Computed values

β-Si3N4(0001) with 6.0 × 10¹⁴ cm⁻² OH and 6.0 × 10¹⁴ cm⁻² NH, H2O adsorbed on a full inhibitor layer of bis(dimethylamino)dimethylsilane (bound by SiMe2(NMe2)2 + H* → SiC4H12N* + C2H7N; 2.0 per nm²), simulation cell cross-section 1.50 nm² by rev-vdW-DF2//r2SCAN+rVV10 (remark: r2SCAN+rVV10 missed its lab check on layers' densities and losses; the slab has a lower form) => molecular adsorption energy (negative if bound) -0.37 eV
amorphous multicomponent oxide with In, Ga and Zn cations in a mole ratio of 3:1:2, O atom (bonded to 3 In and 1 Zn; 2.72 Å from the defect) at interstitial H (charge -1; as a hydroxyl; nearest metals Zn at 2.4 Å, Zn at 2.4 Å, Zn at 2.5 Å, In at 2.8 Å and In at 2.9 Å) by HSE06 on r2SCAN geometries (remark: such values missed their lab check; a learned potential made the glass; metals trap two of the electrons, and in HSE06 such forms are almost never as stable as charge +1) => quadrupole coupling C_Q of ¹⁷O 2.04 MHz
Co (P63/mmc, No. 194), edge dislocation of the (0001)⟨11-20⟩ slip system, dislocation with 1/3⟨11-20⟩ Burgers vector on the (0001) slip plane, line parallel to ⟨1-100⟩, periodic dipoles with 22 Å between cores by RPBE (remark: not checked against measurements) => line energy (core and elastic parts) 0.828 eV/Å, prelogarithmic elastic factor 0.425 eV/Å, excess volume per unit length 2.5 Å³/Å
Al–Me-amd bond scission in Al(Me-amd)Cl2* to AlCl2* + Me-amd* on the Al/Ir-terminated IrAl(110) slab, Me-amd: N,N'-dimethylacetamidinate by optB88-vdW//rev-vdW-DF2 (remark: this method puts whole depositions too far uphill) => reaction energy (each species adsorbed separately) 0.26 eV
amorphous oxide of Ga and Zn in the atomic ratio 1:1, O atom (bonded to 1 Ga and 2 Zn; 3.06 Å from the defect) at an O vacancy holding two H (charge +2; as one H on metal and a hydroxyl; the missing O was bonded to 2 Ga and 2 Zn; nearest metals Ga at 1.8 Å, Zn at 2.6 Å, Zn at 2.9 Å, Ga at 3.0 Å and Zn at 3.1 Å) by HSE06 on r2SCAN geometries (remark: such values missed their lab check; a learned potential made the glass) => quadrupole coupling C_Q of ¹⁷O 4.34 MHz
bare Ru(0001) slab, reaction [C5H14NSi]* + AlCl3 → Cl* + [C5H14NSi]AlCl2* at a full inhibitor layer of (dimethylamino)trimethylsilane (bound by SiMe3(NMe2) → SiC5H14N* + ½ H2; 1.9 per nm²), simulation cell cross-section 1.57 nm² by rev-vdW-DF2//r2SCAN+rVV10 (remark: not checked against measurements; other bonds change too) => reaction energy (from the separated reactants to the adsorbed products) -1.54 eV
HF2⁻-mediated Si–Ge bond breaking with NH4⁺ participation in the SiGe model compound SiH2(GeH3)-GeH3 in water, with 3 extra waters treated explicitly, 1 mol L⁻¹ preassembled etchant, via an associative path other than the lowest path identified by ωB97M-V/C-PCM//B3LYP-D4 (remark: this method missed its lab check; ωB97M-V's barriers for Ge and SiGe are far above those from measured etch rates) => Gibbs energy barrier at 25 °C (largest rise from the reactants or any minimum reached first) 107.2 kJ/mol
Mo (Im-3m, No. 229), Ca_Mo at the unstable stacking fault along the 1/2[1-11] slip path on (110) by r2SCAN (remark: not checked against measurements) => segregation energy (on the site nearest the fault plane, negative if bound) -0.768 eV, change in the fault energy per 1% of sites (estimated for a dilute random solution) -30.5 mJ/m²
monoclinic HfO2, Pd_Hf, most stable geometry for each charge state by HSE06 (remark: not checked against measurements) => lowest principal value of the elastic dipole (positive if it expands the crystal) (charge 0) -11.3 eV, middle principal value of the elastic dipole (positive if it expands the crystal) (charge 0) -2.3 eV, highest principal value of the elastic dipole (positive if it expands the crystal) (charge 0) 3.7 eV
monoclinic ZrO2 (P21/c), F on O's site next to Ge on Zr's site, charge -1, on the O site with 3 Zr at 2.05 to 2.16 Å, atom: Zr with 6 O at 2.05 to 2.25 Å and 1 F at 2.21 Å, 2.2 Å from the defect by r2SCAN => Bader charge of Zr (ground state) 2.67 e, change in the Bader charge of Zr (from the perfect crystal) 0.00 e
gaseous RuF3(OH)⁺, doublet, cation of: trifluoro(hydroxo)ruthenium by ωB97X-D3(BJ) => Hirshfeld charge on the Ru atom 1.17 e, least positive Hirshfeld charge on one F atom -0.12 e, most positive Hirshfeld charge on one F atom -0.08 e, Hirshfeld charge on the hydroxo ligand 0.11 e, Hirshfeld spin population on the Ru atom 0.70, lowest Hirshfeld spin population on one F atom 0.09
TiN, Vac_Ti-Au_Ti pair, in the lowest-lying minimum on its diffusion path by PBEsol (remark: not checked against measurements) => lowest principal value of the elastic dipole (positive if it expands the crystal) 8.1 eV, middle principal value of the elastic dipole (positive if it expands the crystal) 13.0 eV, highest principal value of the elastic dipole (positive if it expands the crystal) 21.1 eV
structural model 2 of SiO2 on (001)-oriented Si, O atom (bonded to 2 Si at 1.59 to 1.77 Å with an angle of 157°; 3.6 Å from the defect's centre; 1.9 Å into the amorphous SiO2 from the interface) at an O dangling bond (backed by one Si) (charge -1; 2.6 Å into the amorphous SiO2 from the interface) in a stack by HSE06 ΔSCF (remark: atoms' shifts narrowly missed their lab check; one small model of the interface) => core-level O 1s binding-energy shift (relative to the same atom without the defect) -2.17 eV
gas-phase dissociation YH(vinyl)2⁺ (rearranged) → Y(vinyl)2 + H⁺ by ωB97M-V//ωB97X-D3(BJ) (remark: not checked against measurements) => dissociation energy at 0 K 11.08 eV
amorphous In-Ga-Zn oxide (In:Ga:Zn = 10:1:1), In atom (neighbours O at 2.08, 2.14, 2.16, 2.24, 2.26 and 2.29 Å; nearest metal Ga at 2.99 Å; 2.6 Å from the defect) at interstitial H (charge +1; as a hydroxyl; nearest metals In at 2.6 Å, In at 2.7 Å, In at 2.7 Å, Ga at 2.9 Å and In at 3.0 Å) by LAK on r2SCAN geometries (remark: such values missed their lab check, which had only other elements; a learned potential made the glass) => quadrupole coupling C_Q of ¹¹⁵In -257 MHz, field-gradient asymmetry η 0.53
isolated neutral Ge–Br atom pair, pair energy minus the sum of the isolated-atom energies, lowest state found by scalar-relativistic r2SCAN (remark: not checked against measurements) => interaction energy (1.2 Å apart) 52.42 eV, interaction energy (1.3 Å apart) 33.52 eV, interaction energy (1.4 Å apart) 20.74 eV, interaction energy (1.5 Å apart) 12.09 eV, interaction energy (1.6 Å apart) 6.278 eV, interaction energy (1.8 Å apart) -0.137 eV
ZrSi2 (Cmcm, No. 63), Ni_Si, 4c silicon site, first neighbor another silicon atom 2.39 Å away by RPBE + defect scattering theory (remark: not checked against measurements; may not be converged with the cell's size) => residual resistivity in the dilute limit (averaged over directions) 31.2 μΩ cm per at.%
C (Fd-3m, No. 227), one-dimensional strain normal to (110), laterally clamped by RPBE => true tensile stress (at 1.2% tensile strain) 12.9 GPa, true tensile stress (at 3% tensile strain) 30.3 GPa, true tensile stress (at 6% tensile strain) 54.6 GPa, true tensile stress (at 9% tensile strain) 73.6 GPa, true tensile stress (at 12% tensile strain) 87.9 GPa, true tensile stress (at 15% tensile strain) 98.0 GPa
fluorinated α-Al2O3(0001), with 10.2 F per nm², ligand transfer F* + SiCl4 → Cl* + SiFCl3, which hands Cl to a top Al atom (originally bonded to 2 O and 2 F), 1.37 nm² cell by HSE06-D3(BJ)//r2SCAN+rVV10 (remark: r2SCAN+rVV10 missed its lab check on barriers; the starting site has a lower form) => activation barrier (from the adsorbed state) 0.49 eV, transition-state energy (relative to the separated reactants) 0.08 eV, reverse barrier (from the adsorbed products) 0.97 eV, overall barrier (largest rise from any state to a later one, desorption included) 0.54 eV
substitutional N at the O site in a-InGaZnO with In:Ga:Zn = 1:3:2, at the oxygen site bound to gallium at 1.84 and 1.85 Å and to zinc at 1.99 Å before defect formation by HSE06 (remark: a learned potential made the glass; not checked against measurements, and a related check on crystals missed; a single hole may be bound too weakly; one site in one model) => transition level below conduction band (+1/0) 1.17 eV, transition level below conduction band (0/-1) 0.95 eV, transition level above valence band (+1/0) 1.67 eV, transition level above valence band (0/-1) 1.88 eV
free-standing (112) slab of tetragonal (P42/nmc) Hf0.5Zr0.5O2 with 8 cation layers, Miller indices referred to a 3.6 × 3.6 × 5.2 Å cell, alternating Hf and Zr planes, 3 H2O adsorbed per 37 Å² cell on each surface by one-shot HSE06 on r2SCAN+rVV10 orbitals and geometries (remark: the same calculation in r2SCAN+rVV10 missed its lab check; it may have no barrier to the lower form; only metastable) => surface energy (mean of both faces, relative to the crystal and free H2O at 0 K) -0.28 J/m2
reaction CO* → C* + O* on Si-terminated C54-TiSi2(111) by optB88-vdW//rev-vdW-DF2 (remark: not checked against measurements; the surface itself rearranges) => reaction energy (each species adsorbed separately) -1.07 eV
GaN (P63mc, No. 186), substitutional Al on the Ga site at the (11-20) prismatic stacking fault, 1/2[1-101] translation, in the 0 charge state by r2SCAN (remark: not checked against measurements) => segregation energy (on the site nearest the fault plane, negative if bound) 0.019 eV, segregation energy (on the lowest site near the fault, negative if bound) -0.055 eV
amorphous In-Ga-Zn oxide (In:Ga:Zn = 5:1:6), O atom (neighbours In at 2.02 Å (which has 5 O), In at 2.19 Å (6 O), In at 2.20 Å (7 O); 2.93 Å from the defect) at an O vacancy (charge +2; the missing O was bonded to 1 In and 3 Zn; nearest metals Zn at 1.8 Å, Zn at 2.4 Å, Zn at 2.5 Å, Zn at 2.9 Å and In at 3.2 Å), 1 eV broadening, energy scale calibrated to ZnO's measured peak by r2SCAN with a full core hole (remark: such values missed their lab check; a learned potential made the glass) => onset of the O K-edge absorption (where the cross-section reaches 0.25 Mb) 530.46 eV, centroid of the O K-edge absorption (over 528 to 548 eV) 538.43 eV, peak energy of the O K-edge absorption (1st of 3 peaks) 532.7 eV, peak energy of the O K-edge absorption (2nd of 3 peaks) 538.0 eV, peak energy of the O K-edge absorption (3rd of 3 peaks) 545.2 eV